Simulation summary

At the UppASD on a fit to orders in HSE06 level, Ni4FeO5 [I4/m] shows a Néel temperature that the spin dynamics takes of 580 K, a frequency of the highest magnons at 300 K of 24.1 THz and a width of the highest magnons' line at 300 K of 3.0 THz.